Calculated properties

NiKCl3 (#62) by r2SCAN+U+rVV10 → lead of parallel spins over the best other order -109.2 meV per magnetic atom
MnLi2TeO6 (#163) by r²SCAN → lead of parallel spins over the best other order -5.8 meV per magnetic atom
ScRu2Si2 (Pbcm) by r²SCAN → lead of parallel spins over the best other order -11 meV per magnetic atom
Al6Ga2Fe4Gd (#71) by r²SCAN → lead of parallel spins over the best other order -16 meV per magnetic atom